[r²SCAN+rVV10 with HSE06 band edges] AlN(11-20) with a ZnGeN2(010) overlayer: valence band offset E_v(ZnGeN2) − E_v(AlN) = 0.796 eV, conduction band offset E_c(ZnGeN2) − E_c(AlN) = -1.58 eV
[HSE06 with r²SCAN's spin-orbit shift] MgAl2S4 on In2Se3-oct (remark: unreliable, as it has next to no gap): calculated E_g(In2Se3-oct) = 1.50 eV, calculated E_g(MgAl2S4) = 3.02 eV
[r²SCAN+rVV10] alpha-PbO2-type SnO2 (Pbcn), partner: Ag(001): work of adhesion to Ag(001) (r2SCAN+rVV10) = 1.40 J/m^2, r2SCAN+rVV10 wetting ratio with Ag(001) = 0.55, interfacial energy γ with the silver (001) surface calculated using r2SCAN+rVV10 = 1.60 J/m^2
[HSE06 with spin–orbit coupling] Si0.125Ge0.75Sn0.125/Si heterojunction, pseudomorphic on Ge(001): conduction band offset E_c(Si) − E_c(Si0.125Ge0.75Sn0.125) = -0.754 eV, valence band offset E_v(Si0.125Ge0.75Sn0.125) − E_v(Si) = 0.613 eV, calculated E_g(Si0.125Ge0.75Sn0.125) = 0.609 eV, calculated E_g(Si) = 0.469 eV
[r²SCAN+rVV10] WSe2(0001) on CuScO2(10-10): W_sep = 0.388 J/m^2, shortest interatomic distance across the interface = 2.79 angstrom, interface dipole potential step ΔV = -0.0633 eV
[r²SCAN+rVV10] HfC(100) on IrO2(110): W_sep = 2.57 J/m^2, shortest interatomic distance across the interface = 1.48 angstrom, V_CPD = -1.91 eV
[DFT (r2SCAN)] RaLaFe2O5 (Pmm2): highest magnetic moment on any atom = 3.65 Bohr magnetons, spontaneous magnetization = 0.00 T, lowest energy among non-FM spin configurations, referenced to FM = -83 meV per magnetic atom
[r²SCAN+rVV10] PbS(100) on SnO(001): W_sep = 0.314 J/m^2, shortest interatomic distance across the interface = 3.55 angstrom, interface dipole potential step ΔV = 0.103 eV
[DFT (r2SCAN)] Gd3MgO (Pm-3m): V/N = 23.4 Å^3/atom
[r²SCAN+rVV10] Mo2C(101) on V2O5(001): shortest interatomic distance across the interface = 1.97 angstrom, interface dipole potential step ΔV = -3.21 eV
[r²SCAN+rVV10 with HSE06 band edges] TiO2(112) [I41/amd] with a Bi2GeO5(100) overlayer: valence band offset E_v(Bi2GeO5) − E_v(TiO2) = -0.168 eV, conduction band offset E_c(Bi2GeO5) − E_c(TiO2) = -0.228 eV
[r²SCAN+rVV10] NaF(100) on RbHoSe2(10-14): W_sep = 0.425 J/m^2, shortest interatomic distance across the interface = 2.32 angstrom, interface dipole potential step ΔV = -1.54 eV
[r²SCAN+rVV10] In(101) on Zn2SnO4(010) [spinel (110)]: shortest interatomic distance across the interface = 2.12 angstrom, interface dipole potential step ΔV = -0.707 eV
[r²SCAN+rVV10] Fm-3m Al(110) on P63mc BeO(10-10) (remark: this method failed a lab check: work of separation): W_sep = 0.666 J/m^2
[r²SCAN+rVV10] ThN(111) on hexagonal Co(0001): W_sep = 3.76 J/m^2, shortest interatomic distance across the interface = 2.68 angstrom, V_CPD = -1.37 eV
[r²SCAN+rVV10] Si2CN4(100) on PbSe(110): W_sep = 0.585 J/m^2, shortest interatomic distance across the interface = 2.29 angstrom, interface dipole potential step ΔV = 1.14 eV
[r²SCAN+rVV10 with HSE06 band edges] LiH(100) with a Cs2O(0001) overlayer: valence band offset E_v(Cs2O) − E_v(LiH) = 2.86 eV, conduction band offset E_c(Cs2O) − E_c(LiH) = 1.16 eV
[DFT (r2SCAN)] LaAl12O19 (P63/mmc): highest magnetic moment on any atom = 0.32 Bohr magnetons, spontaneous magnetization = 0.02 T, magnitude of the spin polarisation of the Fermi-level density of states = 80 %, lowest energy among non-FM spin configurations, referenced to FM = 10 meV per magnetic atom
[r²SCAN+rVV10 with HSE06 band edges] P21 Te2O5(001) on P63mc GaN(10-10): valence band offset E_v(Te2O5) − E_v(GaN) = -1.35 eV, conduction band offset E_c(Te2O5) − E_c(GaN) = -1.21 eV
[r²SCAN+rVV10] Ta2Se3(10-1) on hexagonal GaN(10-10): shortest interatomic distance across the interface = 2.55 angstrom, interface dipole potential step ΔV = -0.396 eV
[r²SCAN+rVV10] PbSe(100) on hexagonal MoTe2(0001): W_sep = 0.409 J/m^2, shortest interatomic distance across the interface = 3.75 angstrom, interface dipole potential step ΔV = -0.0796 eV
[r²SCAN+rVV10 with HSE06 band edges] P63/mmc Ru(10-10) on Pnma MoO3(100) (remark: this method failed a lab check: a barrier's change between two metals on one substrate): Φ_Bn = 0.232 eV, Φ_Bp = 2.97 eV
[r²SCAN+rVV10] V(110) on SrHfO3(001) (orthorhombic perovskite structure): interlayer distance at the interface = 1.39 angstrom
[r²SCAN+rVV10] LaB6(111) on MgPd(111): W_sep = 2.01 J/m^2, shortest interatomic distance across the interface = 2.16 angstrom, V_CPD = -0.587 eV
[r²SCAN+rVV10 with HSE06 band edges] BaI2(001) with a SnSe2(0001) overlayer: valence band offset E_v(SnSe2) − E_v(BaI2) = -0.639 eV, conduction band offset E_c(SnSe2) − E_c(BaI2) = -3.27 eV
[r²SCAN+rVV10] BaF2(111) on CaMoO4(001): W_sep = 0.738 J/m^2, shortest interatomic distance across the interface = 2.26 angstrom, interface dipole potential step ΔV = -1.14 eV
[r²SCAN+rVV10 with HSE06 band edges] Hf5Si3(10-10)/AlN(11-20) contact (remark: this method failed a lab check: a barrier's change between two metals on one substrate): Φ_Bn = 2.30 eV, Φ_Bp = 3.35 eV
[r²SCAN+rVV10] SrF2(111) on cubic CuI(111)A, lattice match 2: W_sep = 0.412 J/m^2, shortest interatomic distance across the interface = 2.16 angstrom, interface dipole potential step ΔV = -1.35 eV
[r²SCAN+rVV10] Cu(110) on CsCl(110): shortest interatomic distance across the interface = 2.62 angstrom, interface dipole potential step ΔV = 2.26 eV
[r²SCAN+rVV10] SnO2(100) on Te2O5(001): W_sep = 1.09 J/m^2, shortest interatomic distance across the interface = 2.06 angstrom, interface dipole potential step ΔV = 0.847 eV
[r²SCAN+rVV10] CaSe(100) on KAuO2(010): W_sep = 0.204 J/m^2, shortest interatomic distance across the interface = 3.49 angstrom, interface dipole potential step ΔV = 0.645 eV
[r²SCAN+rVV10] I4/mmm SnF4(001) on I-42d CuAlTe2(110): W_sep = 0.618 J/m^2, shortest interatomic distance across the interface = 1.67 angstrom, interface dipole potential step ΔV = 2.28 eV